Within PBEsol, substitutional Ga on the Au site (Ga(Au)) in Rh₂AuIn in No. 123 (25% Ga-doped) is found to have a DOS near EF (about ±0.4 eV) of 0.750 states/eV per atom. nickel monoboride in No. 141 was studied in PBEsol, where its formation enthalpy equals -0.29 eV atom⁻¹. In the lab, NiB (orthorhombic, Cmcm) shows a formation enthalpy of -46.4 kJ/mol (298 K). A sheet of TaV3Te8 in R-3m (2 layers) was studied in LDA, where its total magnetic moment per atom equals 0.33 μ_B/atom. A neutral Y-on-Pt antisite (Y(Pt)) in Y₂Pt₂Bi in No. 127 (30 atoms/cell) was studied in r2SCAN (remark: doubtful), where its DOS near EF (about ±0.4 eV) equals 0.439 states/eV per atom. The (010) surface of Mn6Co5Ga in Cmmm (6.0 Å film) was studied in r2SCAN, where its work function Φ equals 4.30 eV. Zr₄CO in No. 10 was studied in SevenNet-l3i5 (machine-learned potential), where its bulk modulus equals 144 GPa. BeTlBr3 in C2/m was studied in GW (G0W0@r2SCAN), where its computed minimum direct energy gap equals 5.906 eV. Within HSE06+D3, TaNbCl6Br2 in C2 is found to have a computed band-gap energy of 2.13 eV.